{"compound": "monoclinic hafnium oxide", "system": "substitutional cobalt impurity at the hafnium site, charge -2, spin 3/2, about C1 symmetry, nucleus: Co with 6 O at 2.06 to 2.29 Å, part of the defect and with the most spin", "method": "HSE06", "remark": "transition-metal guests' couplings missed their lab check; the orbital term is left out, and may be large", "principal component of A(⁵⁹Co) with the smallest absolute value [MHz]": -144, "cobalt-59 hyperfine coupling tensor eigenvalue with the second-largest absolute value [MHz]": -178, "largest-magnitude ⁵⁹Co principal HFCC A_ii [MHz]": -205, "core-polarisation part of A_iso(⁵⁹Co) [MHz]": -238}